DFT results

Compound; Space group; Case; Method; Density of states within about 0.2 eV of the Fermi energy [states/eV per atom]; Elastic strain energy [meV per atom]; Average in-plane normal stress (+ tensile, − compressive) [GPa]
HfTiNb2N4; P2/m, monoclinic; +1.5% biaxial strain parallel to (001), zero out-of-plane strain; PBE; 0.433; 9.245; 9.143